{"compound": "clean In-adatom InN(0001)-(2×2) surface", "system": "neutral As atom on N's site, cell cross-section 1.30 nm² parallel to the surface", "method": "RPBE//r²SCAN+rVV10", "remark": "r2SCAN+rVV10 missed its lab check", "segregation energy from the sixth atomic layer to the second atomic layer, negative if favourable [eV]": -0.97}